Within HSE12, the (010) surface of CdMgSSe in #6 (6.2 Å thick film) (remark: doubtful: it includes the strain energy of another functional's geometry) is found to have a surface energy of 0.48 J m⁻².
Within r2SCAN+SOC, the (100) surface of IrSi2Y2 in #127 (9.7 Å thick film) is found to have a surface energy of 1.56 J m⁻².
The (101) surface of ordered Ti2Ge0.5Si0.5 in #124 (7.7 Å thick film) was studied in N12 (remark: doubtful: it includes the strain energy of another functional's geometry), where its surface energy equals 2.35 J m⁻².
The (110) surface of NiAl5 in P4/mmm (9.9 Å film) was studied in EAM (force field), where its surface energy equals 1.18 J m⁻².